DFT results

* gas-phase dissociative ionization e⁻ + GaMe(NH2)2 → GaMe(NH2) + NH2⁺ + 2 e⁻: CCSD(T)//ωB97X-D3(BJ) (remark: not checked against measurements) Eth (thermochemical, 0 K) 15.07 eV
* gas-phase reaction Ge(iPr)Cl3 → GeCl3 + iPr: a collision-limit estimate on CCSD(T)//PBE0-D3(BJ) (remark: not checked against measurements) log10 k∞ (s⁻¹), upper bound, 200 °C -15.5, log10 k∞ (s⁻¹), upper bound, 300 °C -9.3, log10 k∞ (s⁻¹), upper bound, 400 °C -5.0
* diamond (C), vacancy, spin magnetic moments of 0 and 1 μB in charge states +2 and +1, respectively: HISS (remark: such values missed their lab check) classical (Franck-Condon) emission energy for radiative electron capture at charge +2 5.59 eV, vertical excitation energy from the defect level to the CBM, initial charge state +1 5.85 eV, vertical photoluminescence energy for hole capture at charge +1 0.17 eV, E_abs for hole photoemission to the valence band from q = +2 (vertical) 0.43 eV
* gaseous CrO2Cl(NH2), name: amidochlorodioxochromium: r2SCAN-D4//ωB97X-D3(BJ) (remark: not checked against measurements; the double hybrid and the other functionals disagree) ionisation energy (vertical) 10.51 eV, AIE 10.20 eV, vertical first electron affinity 1.72 eV, electron affinity E(optimized neutral) − E(optimized anion) 2.55 eV, anion VDE 3.35 eV
* gas-phase dissociation GeMe2(vinyl) → GeMe(vinyl) + CH3: CCSD(T)//ωB97X-D3(BJ) (remark: not checked against measurements) bond dissociation energy at 0 K 2.00 eV
* cubic In1 P1 [No. 216], [210] tensile deformation with full transverse and shear relaxation: DFT-r2SCAN transverse strain perpendicular to the loading direction and to [001] at 27.5% tensile strain 1.1 %
* amorphous InGaZnO4 (cooled at 3 K/ps), O atom (bonded to 3 In and 1 Zn at 2.11 to 2.17 Å), defect-free, quenched sample 3: LAK on r2SCAN geometries (remark: such values missed their lab check; a learned potential made the glass) NQCC C_Q for ¹⁷O 3.31 MHz
* C2 adsorbed on Mo(110) precovered with 10.7 O per nm², 1.12 nm² cell: rev-vdW-DF2 (remark: the layer rearranges into a higher form than its reference, and a lower one may exist; the layer has a lower arrangement that the search missed) closest C(ads)–Mo(surf) contact 2.05 Å, r(C–C) within the adsorbate 1.33 Å
* cubic Rh [No. 225], iridium on a lattice site: optB86b-vdW on r2SCAN geometries (remark: not checked against measurements) heat of solution of Ir from bulk iridium -0.09 eV
* the gas-phase dissociative ionization e⁻ + SnHI → SnH + I⁺ + 2 e⁻: ωB97M-V//ωB97X-D3(BJ) (remark: not checked against measurements) Eth (thermochemical, 0 K) 12.91 eV
* HfO2(-111) (monoclinic, hydroxylated, 2.3 terminal OH nm⁻² + 2.3 bridging OH nm⁻²), C atom (bonded to 2 H, C and P) of intact adsorbed BuPO3H2, adsorption density 0.76 nm⁻²: PBEsol ΔSCF on r2SCAN+rVV10 geometries (remark: not checked against measurements; at best metastable, as a reacted form is lower) core-level C 1s binding-energy shift (relative to C bonded to 2 H, C and P in gaseous BuPO3H2) -0.70 eV
* amorphous InGaZnO_x (In/Ga/Zn molar ratio 3/1/1), O atom (bonded to 4 In; 2.93 Å from the defect) at an O vacancy holding one H (charge -1; as H on metal; the missing O was bonded to 3 In and 1 Ga; nearest metals Ga at 1.7 Å, In at 2.4 Å, In at 2.6 Å, In at 2.9 Å and In at 3.4 Å): DFT-r2SCAN (remark: not checked against measurements; a learned potential made the glass; it may ionize in a larger cell; metals trap two of the electrons, and in HSE06 such forms are almost never as stable as charge +1; includes a lasting rearrangement of the glass; without the cell's charged background, about 0.2 eV higher per unit of positive charge; with the core hole its sign may differ) O 1s binding energy shift without final-state effects, relative to the O average in the defect-free film 0.45 eV, initial-state O 1s core-level shift (CLS) from the same atom's binding energy in the pristine structure 0.06 eV
* 4H-SiC, oxygen at an interstitial site, 4H structure, charge state -2, defect density 1e20 cm^-3, 300 K, BTE-RTA, electron-phonon scattering not included: r2SCAN + T-matrix and Boltzmann transport (remark: this method missed its lab check on dopants that give free carriers; the defect's scattering is probably a little low) frequency below which phonons contribute 50% of κL 3.8 THz, phonon mean free path Λ corresponding to a normalized cumulative thermal conductivity of 50% 890 nm
* cubic BN, nitrogen interstitial, charge -1, D2d symmetry, local vibrational mode: the 2nd highest of 2, degenerate: RPBE at r2SCAN's lattice harmonic frequency ω 1503 cm-1
* dimerized Si(100) (2×1) fully covered by OH/H pairs, one per dimer, with the OH groups in line along one side of the row, C atom (in a molecule with no bond to the surface; bonded to H, O and 2 C) of intact adsorbed iPrOH, adsorption density 0.85 nm⁻²: r2SCAN ΔSCF on r2SCAN+rVV10 geometries (remark: not checked against measurements) core-level C 1s binding-energy shift (relative to C bonded to H, O and 2 C in gaseous iPrOH) -1.31 eV, initial-state part of the C 1s shift (relative to C bonded to H, O and 2 C in gaseous iPrOH) 0.10 eV, final-state (screening) part of the C 1s shift (relative to C bonded to H, O and 2 C in gaseous iPrOH) -1.41 eV
* HCl-adsorbed rutile SnO2(110) (surface density 7.0 HCl nm⁻², no preadsorbed species), reaction HCl(g) → HCl(surface, split or whole), in-plane supercell area: 1.29 nm2: r2SCAN+rVV10 (remark: not checked against measurements; a rebuilt layer, which a real surface needn't reach; sensitive to the slab's thickness) mean energy of reaction for building up this coverage from zero -1.60 eV, avg. reaction energy, initial coverage 4.7 nm⁻², final coverage as stated -0.50 eV
* homogeneous gas reaction in which WF6 and SiCl4 swap ligands to yield WClF5 and SiCl3F: ωB97X-D3(BJ) activation entropy at 298 K and 1 bar relative to the separated reactants on the singlet surface -162.3 J/(mol K), zero-point energy correction to the activation enthalpy from separated reactants (singlet pathway) 4.0 kJ mol⁻¹
* baddeleyite (ZrO2), complex formed by a carbon atom occupying an oxygen lattice site and a chlorine atom occupying an oxygen lattice site, charge -1, on the O site with 4 Zr at 2.15 to 2.27 Å and the O site with 3 Zr at 2.05 to 2.16 Å, atom: Cl with 4 Zr at 2.43 to 2.93 Å, 7 O at 2.60 to 3.05 Å and 1 C at 2.82 Å, part of the defect: r2SCAN ΔSCF (remark: such values missed their lab check, which had only other elements) Cl 2p XPS chemical shift vs. Cl on the O site (q = +1) -0.69 eV, Cl 2p initial-state CLS vs. Cl_O (q = +1) -0.59 eV, Cl 2p XPS shift due to final-state effects (referenced to chlorine substituting for oxygen in the +1 charge state) -0.10 eV
* m-Hf0.5Zr0.5O2 (space group P21/c) with substitutional Gd at 6.25% and Sc at 6.25% of cation sites plus charge-compensating vacancies at 3.12% of O sites, stress-free, Hf14Zr14Gd2Sc2O62 SQS supercell, one configuration: DFT (LDA) mean static dielectric constant at fixed strain 17.9, lowest principal clamped static permittivity ε^S 15.2, intermediate principal value of the clamped static dielectric tensor 18.3, highest principal component of the static clamped-strain permittivity 20.1
* gas-phase ion-pair formation e⁻ + Se(OMe)2 → Se(OMe)⁻ + OCH3⁺ (rearranged) + e⁻: CCSD(T)//ωB97X-D3(BJ) (remark: not checked against measurements) Eth (thermochemical, 0 K) 7.79 eV
* third intermediate in the aqueous cleavage of the Si-N bond of SiH2(NH2)-NHSiH3 (a cluster model of hydrogen-rich nitride or polysilazane) by HF with H3O⁺, 3 further explicit waters, etchant at 1 mol/L, its parts already together, associative path; at this point: adduct: B3LYP-D4/C-PCM Si–N_LG distance (LG: leaving group) 2.069 Å
* La-doped monoclinic Hf0.5Zr0.5O2 (P21/c) with La on 12.5% of cation sites and charge-compensating vacancies on 3.12% of O sites, polar-phase (001) in-plane lattice, ε∥ = +2%, this phase in its lowest-energy epitaxial orientation, single quasirandom Hf14Zr14La4O62 supercell: r2SCAN+rVV10 effective coordination number (ECN) of La 6.5, average bond length of La 2.394 Å, effective coordination number (ECN) of Hf 6.4, average bond length of Hf 2.122 Å, effective coordination number (ECN) of Zr 6.5, average bond length of Zr 2.139 Å
* Ge, vacancy, spin magnetic moments of 0 and 1 μB in charge states 0 and -1, respectively: HISS (remark: the spin is unsure) total mass-weighted distortion ΔQ (0/-1) 2.84 amu^½ Å, maximum atomic displacement between charge states 0 and -1 0.12 Å
* Sc-rich antiphase boundary on (1 0 0) with displacement vector 1/2[1 -1 0] in L12 Al3Sc: DFT-PBEsol (remark: not checked against measurements) antiphase domain boundary energy at the elemental aluminum chemical potential 1.023 J m-2